Simulation summary

Calculations on Sn₄Mn₄In₃Li (I4mm, No. 107) with MACE-MPA-0 (machine-learned potential) yield a shear modulus (VRH average) of 17.65 GPa, a Young's modulus (Voigt–Reuss–Hill average) of 46.62 GPa, a frequency of the highest optical mode at Γ in the computed cell of 332.9 cm⁻¹, a ν (Hill average) of 0.321, a longitudinal sound velocity v_l (polycrystalline) of 3.126 km s⁻¹ and a shear sound speed (polycrystalline) of 1.606 km s⁻¹. With PBEsol, we obtain for aluminum tantalate (Cmmm, No. 65) a shear modulus (VRH average) of 124.1 GPa, a Young's modulus (Voigt–Reuss–Hill average) of 315.1 GPa, a ν (Hill average) of 0.269, a longitudinal sound velocity v_l (polycrystalline) of 7.356 km s⁻¹ and a shear sound speed (polycrystalline) of 4.132 km s⁻¹. With PBEsol, we obtain for magnesium niobate (Amm2, No. 38) a shear modulus (VRH average) of 17.05 GPa, a Young's modulus (Voigt–Reuss–Hill average) of 46.57 GPa, a ν (Hill average) of 0.366, a longitudinal sound velocity v_l (polycrystalline) of 4.933 km s⁻¹ and a shear sound speed (polycrystalline) of 2.268 km s⁻¹. Calculations on B₂Al₂NP₃ (C2, No. 5) with PET-OMAD-S (machine-learned potential) yield a shear modulus (VRH average) of 83.06 GPa, a Young's modulus (Voigt–Reuss–Hill average) of 207.4 GPa, a ν (Hill average) of 0.248, an estimated Vickers hardness (empirical correlation) of 12.54 GPa, a longitudinal sound velocity v_l (polycrystalline) of 9.290 km s⁻¹ and a shear sound speed (polycrystalline) of 5.374 km s⁻¹. With PET-MAD-S 1.6 (machine-learned potential), we obtain for SrAu2CuSn (I-4m2) a shear modulus (VRH average) of 14.99 GPa, a Young's modulus (Voigt–Reuss–Hill average) of 41.83 GPa, a C11 of 73.27 GPa, a C12 of 54.70 GPa, a C13 of 71.05 GPa and a C33 of 103.8 GPa. Calculations on Cu₂AgRh (Pmm2, No. 25) with PET-OMAD-S (machine-learned potential) yield a shear modulus (VRH average) of 49.33 GPa, a Young's modulus (Voigt–Reuss–Hill average) of 134.7 GPa, a ν (Hill average) of 0.365, a longitudinal sound velocity v_l (polycrystalline) of 4.701 km s⁻¹, a shear sound speed (polycrystalline) of 2.167 km s⁻¹ and a Debye characteristic temperature from elastic data of 306.4 K. With PET-OMAD-S (machine-learned potential), we obtain for Cu2HgSiSeTe3 (Cm) a shear modulus (VRH average) of 20.14 GPa, a Young's modulus (Voigt–Reuss–Hill average) of 53.89 GPa, a ν (Hill average) of 0.338, a longitudinal sound velocity v_l (polycrystalline) of 3.555 km s⁻¹, a shear sound speed (polycrystalline) of 1.758 km s⁻¹ and a Debye characteristic temperature from elastic data of 198.2 K. Calculations on ordered In₀.₇₅Al₀.₂₅As₀.₅Sb₀.₅ (Pmm2, No. 25) with GAM yield a shear modulus (VRH average) of 23.82 GPa, a Young's modulus (Voigt–Reuss–Hill average) of 59.16 GPa, a ν (Hill average) of 0.242, an estimated Vickers hardness (empirical correlation) of 3.596 GPa, a longitudinal sound velocity v_l (polycrystalline) of 3.796 km s⁻¹ and a shear sound speed (polycrystalline) of 2.215 km s⁻¹. With MACE-MPA-0 (machine-learned potential), we obtain for InSbTe₂ (P4/mmm, No. 123) a shear modulus (VRH average) of 14.10 GPa, a Young's modulus (Voigt–Reuss–Hill average) of 37.27 GPa, a C11 of 52.16 GPa, a C12 of 38.52 GPa, a C13 of 13.00 GPa and a C33 of 79.35 GPa. Calculations on ordered Ba₀.₅Ca₀.₅Mg₂SbBi (Cm, No. 8) with PET-OMAD-S (machine-learned potential) yield a shear modulus (VRH average) of 22.41 GPa, a Young's modulus (Voigt–Reuss–Hill average) of 55.76 GPa, a frequency of the highest optical mode at Γ in the computed cell of 256.5 cm⁻¹, a ν (Hill average) of 0.244, a longitudinal sound velocity v_l (polycrystalline) of 3.613 km s⁻¹ and a shear sound speed (polycrystalline) of 2.102 km s⁻¹. With PBEsol, we obtain for AgSr₂LiO₄ (P4/mmm, No. 123) a shear modulus (VRH average) of 51.24 GPa, a Young's modulus (Voigt–Reuss–Hill average) of 130.4 GPa, a C11 of 237.0 GPa, a C12 of 50.72 GPa and a C13 of 33.17 GPa. Calculations on ordered Cs₀.₅Rb₀.₅Li₂P (Pmm2, No. 25) with rVV10+SOC yield a shear modulus (VRH average) of 12.49 GPa, a Young's modulus (Voigt–Reuss–Hill average) of 31.55 GPa, a frequency of the highest optical mode at Γ in the computed cell of 455.6 cm⁻¹, a ν (Hill average) of 0.263, a longitudinal sound velocity v_l (polycrystalline) of 3.832 km s⁻¹ and a shear sound speed (polycrystalline) of 2.173 km s⁻¹.